Computed values

compound & symmetry & system & theory & distance from Co to its nearest atom (at the core, charge -1) [Å] & Löwdin charge of Co (at the core, charge -1) [e] & Hirshfeld moment of Co (at the core, charge -1) [μB] & distance of its best site from the core's centre (charge -1) [Å] & excess Voronoi volume of its best site in the clean core (charge -1) [%] \\
\hline
Ge & Fd-3m, No. 227 & 90° Shockley partial dislocation with an Co interstitial, Burgers vector 1/6⟨112⟩, line along ⟨110⟩, glide plane (111), core structure: glide set, with the double-period reconstruction, one defect per 16.1 Å of line & r2SCAN & 2.25 & 0.71 & 1.70 & 4.2 & 2.2 \\